Computed values

HSE06 on r²SCAN geometries run on Mn-substituted SiGe (F-43m, Si-site dopant fraction 6.25%, dopant concentration 1.5×10²¹ cm⁻³), ordered alloy, periodic dopants in charge state q = 0, undoped lattice parameters from r2SCAN, w/o SOC (remark: not checked against measurements; its carriers are neither clearly free nor bound; the valence band edge is ill-defined) finished: band-center energy of the second-lowest Mn d level in the minority-spin conduction band, referenced to the VBM = 2.63 eV, onset of the second-lowest minority-spin Mn-d level in the conduction band above E_VBM = 2.63 eV, second-lowest minority-spin Mn-d level in the conduction band, top edge vs. VBM = 2.63 eV, occupation of the second-lowest Mn-d state within the conduction band (minority-spin channel) = 0.0 %, Mn share of the second-lowest minority-spin Mn d level in the conduction band = 37 %